First-principles data

[LAK on r2SCAN geometries] amorphous InGaZnO4, O atom (bonded to 1 In, 1 Ga and 1 Zn at 1.85 to 2.01 Å), defect-free, quenched sample 1 (remark: such values missed their lab check; a learned potential made the glass): quadrupole coupling C_Q of ¹⁷O = 4.86 MHz
[LAK on r2SCAN geometries] non-crystalline Ga-Zn oxide of metal composition Ga:Zn = 1:2, O atom (bonded to 4 Zn; 3.96 Å from the defect) at interstitial H (charge +1; as a hydroxyl; nearest metals Zn at 2.5 Å, Zn at 2.5 Å, Zn at 2.7 Å, Zn at 2.9 Å and Zn at 3.2 Å) (remark: such values missed their lab check; a learned potential made the glass; includes a lasting rearrangement of the glass): quadrupole coupling C_Q of ¹⁷O = 2.15 MHz
[DFT (r2SCAN)] amorphous InGaZnO_x (In/Ga/Zn molar ratio 4/2/3), O atom (bonded to 2 In and 2 Zn; 3.76 Å from the defect) at interstitial H (charge -1; as a hydroxyl; nearest metals Zn at 2.3 Å, Ga at 2.3 Å, Zn at 2.6 Å, Zn at 2.7 Å and In at 2.7 Å) (remark: such values missed their lab check; a learned potential made the glass; metals trap two of the electrons, and in HSE06 such forms are almost never as stable as charge +1): quadrupole coupling C_Q of ¹⁷O = 2.61 MHz, field-gradient asymmetry η = 0.73
[DFT (r2SCAN)] amorphous In-Ga-Zn oxide (In:Ga:Zn = 1:2:1), O atom (bonded to 2 In and 1 Ga; 3.99 Å from the defect) at an O vacancy (charge 0; the missing O was bonded to 1 In and 2 Ga; nearest metals In at 1.6 Å, Ga at 1.7 Å, Ga at 2.9 Å, In at 3.1 Å and Zn at 3.4 Å) (remark: such values missed their lab check; a learned potential made the glass; includes a lasting rearrangement of the glass; the sign means little, as η is near 1): quadrupole coupling C_Q of ¹⁷O = 5.31 MHz, field-gradient asymmetry η = 0.93
[HSE06 on r2SCAN geometries] non-crystalline In-Zn oxide of metal composition In:Zn = 1:3, O atom (bonded to 2 In and 2 Zn; 2.95 Å from the defect) at interstitial H (charge -1; as a hydroxyl; nearest metals Zn at 2.2 Å, In at 2.4 Å, Zn at 2.5 Å, In at 2.6 Å and Zn at 2.6 Å) (remark: such values missed their lab check; a learned potential made the glass; it may ionize in a larger cell; metals trap two of the electrons, and in HSE06 such forms are almost never as stable as charge +1; includes a lasting rearrangement of the glass): quadrupole coupling C_Q of ¹⁷O = 1.78 MHz
[LAK on r2SCAN geometries] Ga₂O₃ with an amorphous structure, O atom (bonded to 3 Ga; 3.72 Å from the defect) at interstitial H (charge +1; as a hydroxyl; nearest metals Ga at 2.5 Å, Ga at 2.7 Å, Ga at 2.8 Å, Ga at 2.8 Å and Ga at 2.8 Å) (remark: such values missed their lab check; a learned potential made the glass): quadrupole coupling C_Q of ¹⁷O = 3.26 MHz
[r2SCAN with semicore states] non-crystalline Ga-Zn oxide of metal composition Ga:Zn = 5:1, O atom (bonded to 2 Ga and 1 Zn at 1.85 to 1.93 Å), quenched sample no. 1, free of defects (remark: such values missed their lab check; a learned potential made the glass): quadrupole coupling C_Q of ¹⁷O = 5.80 MHz
[LAK on r2SCAN geometries] non-crystalline In-Zn oxide of metal composition In:Zn = 1:1, O atom (bonded to 2 In and 2 Zn; to 3 In and 1 Zn without the defect; 2.37 Å from the defect) at an O vacancy holding one H (charge +1; as H on metal; the missing O was bonded to 1 In and 3 Zn; nearest metals Zn at 1.9 Å, Zn at 2.0 Å, Zn at 2.1 Å, Zn at 2.7 Å and In at 3.0 Å) (remark: such values missed their lab check; a learned potential made the glass; includes a lasting rearrangement of the glass): quadrupole coupling C_Q of ¹⁷O = -2.00 MHz
[HSE06 on r2SCAN geometries] amorphous InGaZnO_x (In/Ga/Zn molar ratio 5/1/6), O atom (bonded to 2 In and 1 Zn; to 4 In without the defect; 2.53 Å from the defect) at interstitial H (charge -1; as H on metal; nearest metals In at 1.9 Å, In at 1.9 Å, In at 2.8 Å, Zn at 3.0 Å and Zn at 3.2 Å) (remark: such values missed their lab check; a learned potential made the glass; usually not the lowest form at this charge): quadrupole coupling C_Q of ¹⁷O = -4.55 MHz
[DFT (r2SCAN)] amorphous InGaZnO_x (In/Ga/Zn molar ratio 1/1/2), O atom (bonded to 3 In and 1 Zn; 3.22 Å from the defect) at interstitial H (charge -1; as a hydroxyl; nearest metals Zn at 2.4 Å, Zn at 2.5 Å, In at 2.7 Å, Zn at 2.8 Å and Zn at 3.3 Å) (remark: such values missed their lab check; a learned potential made the glass; metals trap two of the electrons, and in HSE06 such forms are almost never as stable as charge +1; includes a lasting rearrangement of the glass): quadrupole coupling C_Q of ¹⁷O = 1.48 MHz, field-gradient asymmetry η = 0.69
[DFT (r2SCAN)] amorphous Ga-Zn oxide (Ga:Zn = 1:5), O atom (bonded to 3 Zn; 2.53 Å from the defect) at interstitial H (charge -1; as H on metal; nearest metals Zn at 1.6 Å, Zn at 1.7 Å, Zn at 3.2 Å, Zn at 3.2 Å and Zn at 3.2 Å) (remark: such values missed their lab check; a learned potential made the glass; usually not the lowest form at this charge): quadrupole coupling C_Q of ¹⁷O = 4.13 MHz, field-gradient asymmetry η = 0.47
[LAK on r2SCAN geometries] amorphous In-Ga-Zn oxide (In:Ga:Zn = 3:1:2), O atom (bonded to 2 In and 1 Ga; 3.07 Å from the defect) at an O vacancy holding one H (charge +1; as H on metal; the missing O was bonded to 1 In, 1 Ga and 2 Zn; nearest metals Ga at 1.7 Å, In at 2.2 Å, Zn at 2.9 Å, Zn at 3.0 Å and Zn at 3.0 Å) (remark: such values missed their lab check; a learned potential made the glass; includes a lasting rearrangement of the glass): quadrupole coupling C_Q of ¹⁷O = 4.06 MHz
[HSE06 on r2SCAN geometries] non-crystalline In-Zn oxide of metal composition In:Zn = 1:5, O atom (bonded to 4 Zn at 1.93 to 2.03 Å), quenched sample no. 2, free of defects (remark: such values missed their lab check; a learned potential made the glass): quadrupole coupling C_Q of ¹⁷O = -2.20 MHz
[HSE06 on r2SCAN geometries] amorphous InGaZnO_x (In/Ga/Zn molar ratio 5/1/3), O atom (bonded to 1 In and 3 Zn; 2.77 Å from the defect) at an O vacancy holding one H (charge -1; as H on metal; the missing O was bonded to 3 In and 1 Zn; nearest metals In at 1.9 Å, Zn at 2.3 Å, In at 2.3 Å, In at 2.5 Å and In at 3.7 Å) (remark: such values missed their lab check; a learned potential made the glass; it may ionize in a larger cell; metals trap two of the electrons, and in HSE06 such forms are almost never as stable as charge +1): quadrupole coupling C_Q of ¹⁷O = 3.01 MHz
[HSE06 on r2SCAN geometries] amorphous InGaZnO_x (In/Ga/Zn molar ratio 3/1/1), O atom (bonded to 4 In; 3.12 Å from the defect) at interstitial H (charge -1; as a hydroxyl; nearest metals In at 2.7 Å, In at 2.8 Å, In at 2.9 Å, In at 3.0 Å and Zn at 3.1 Å) (remark: such values missed their lab check; a learned potential made the glass; metals trap two of the electrons, and in HSE06 such forms are almost never as stable as charge +1; includes a lasting rearrangement of the glass): quadrupole coupling C_Q of ¹⁷O = -2.86 MHz
[LAK on r2SCAN geometries] amorphous In-Ga-Zn oxide (In:Ga:Zn = 1:3:2), O atom (bonded to 3 Ga; 2.85 Å from the defect) at an O vacancy (charge +2; the missing O was bonded to 1 In and 3 Ga; nearest metals Ga at 2.2 Å, In at 2.3 Å, Ga at 2.5 Å, Ga at 2.6 Å and Ga at 3.0 Å) (remark: such values missed their lab check; a learned potential made the glass): quadrupole coupling C_Q of ¹⁷O = 5.69 MHz
[DFT (r2SCAN)] amorphous Ga-Zn oxide (Ga:Zn = 1:1), O atom (bonded to 1 Ga and 3 Zn; 3.01 Å from the defect) at interstitial H (charge -1; as H on metal; nearest metals Ga at 1.6 Å, Zn at 2.4 Å, Ga at 3.0 Å, Ga at 3.2 Å and Zn at 3.3 Å) (remark: such values missed their lab check; a learned potential made the glass; usually not the lowest form at this charge): quadrupole coupling C_Q of ¹⁷O = 3.18 MHz, field-gradient asymmetry η = 0.85
[DFT (r2SCAN)] amorphous In-Ga-Zn oxide (In:Ga:Zn = 10:1:1), O atom (bonded to 4 In; 3.85 Å from the defect) at interstitial H (charge -1; as a hydroxyl; nearest metals In at 2.6 Å, Ga at 2.7 Å, In at 2.7 Å, In at 3.1 Å and Zn at 3.2 Å) (remark: such values missed their lab check; a learned potential made the glass; metals trap two of the electrons, and in HSE06 such forms are almost never as stable as charge +1; includes a lasting rearrangement of the glass): quadrupole coupling C_Q of ¹⁷O = -1.73 MHz, field-gradient asymmetry η = 0.68
[DFT (r2SCAN)] amorphous InGaZnO_x (In/Ga/Zn molar ratio 2/1/1), O atom (bonded to 1 In, 1 Ga and 1 Zn; 3.74 Å from the defect) at interstitial H (charge +1; as a hydroxyl; nearest metals In at 2.6 Å, In at 2.7 Å, In at 2.7 Å, Zn at 2.8 Å and Ga at 3.2 Å) (remark: such values missed their lab check; a learned potential made the glass): quadrupole coupling C_Q of ¹⁷O = 5.07 MHz, field-gradient asymmetry η = 0.82
[DFT (r2SCAN)] amorphous InGaZnO_x (In/Ga/Zn molar ratio 2/2/1), O atom (bonded to 1 In, 2 Ga and 1 Zn at 1.89 to 2.45 Å), quenched sample no. 4, free of defects (remark: such values missed their lab check; a learned potential made the glass): quadrupole coupling C_Q of ¹⁷O = 3.67 MHz, field-gradient asymmetry η = 0.82
[HSE06 on r2SCAN geometries] amorphous In-Ga oxide (In:Ga = 1:1), O atom (bonded to 1 In and 2 Ga; 2.64 Å from the defect) at an O vacancy holding two H (charge 0; as two H on metals; the missing O was bonded to 1 In and 2 Ga; nearest metals Ga at 1.9 Å, Ga at 2.0 Å, In at 2.2 Å, In at 3.5 Å and Ga at 3.7 Å) (remark: such values missed their lab check; a learned potential made the glass): quadrupole coupling C_Q of ¹⁷O = 4.42 MHz
[LAK on r2SCAN geometries] In₂O₃ with an amorphous structure, O atom (bonded to 4 In at 2.08 to 2.32 Å), quenched sample no. 4, free of defects (remark: such values missed their lab check; a learned potential made the glass): quadrupole coupling C_Q of ¹⁷O = -2.03 MHz
[DFT (r2SCAN)] non-crystalline In-Ga oxide of metal composition In:Ga = 2:1, O atom (bonded to 3 In and 1 Ga; 3.86 Å from the defect) at an O vacancy (charge 0; the missing O was bonded to 2 In and 1 Ga; nearest metals In at 1.5 Å, In at 1.8 Å, Ga at 1.9 Å, Ga at 3.5 Å and In at 3.6 Å) (remark: such values missed their lab check; a learned potential made the glass): quadrupole coupling C_Q of ¹⁷O = 3.02 MHz, field-gradient asymmetry η = 0.65
[LAK on r2SCAN geometries] amorphous In-Zn oxide (In:Zn = 5:1), O atom (bonded to 3 In and 1 Zn; 2.57 Å from the defect) at interstitial H (charge -1; as H on metal; nearest metals In at 1.9 Å, In at 1.9 Å, In at 2.1 Å, In at 3.0 Å and In at 3.2 Å) (remark: such values missed their lab check; a learned potential made the glass; usually not the lowest form at this charge): quadrupole coupling C_Q of ¹⁷O = -1.64 MHz